## TiB2 [P6/mmm], H trapped at a vacancy of Ti, H next to 1 B
DFT (r2SCAN) results
shortest hydrogen-boron distance: 1.38 Å
H distance to the closest unrelaxed B site (occupied sites only): 1.42 Å
distance from H to the nearest Ti vacancy: 1.5 Å